Computed values

At the rev-vdW-DF2 level, Al(CH3CH(CH2)CH3)I2 adsorbed on Al/Cu-terminated θ-CuAl2(101) (remark: some starts fell apart, so it may be short-lived) shows a minimum adsorbate–surface Al–Cu distance of 2.37 Å, a minimum adsorbate–surface I–Al distance of 2.71 Å, a d(Al–C) in the adsorbate of 1.98 Å, a maximum C-C bond length within the adsorbate of 1.54 Å and a longest Al-I bond length in the adsorbate of 2.89 Å.